Calculated properties

## LaLuO$_{2}$S (space group P3m1), +0.75% biaxial strain in the (0001) plane
GGA-PBE results
remark: doubtful
length of lattice vector c: 7.981 angstrom
shortest bond length from O to its first coordination sphere: 1.965 angstrom

## Li$_{2}$BiNbO$_{6}$ (space group R$\bar{3}$), +1% biaxial strain in the (0001) plane, other dimensions held
GGA-PBE results
electron effective mass: 0.75 m0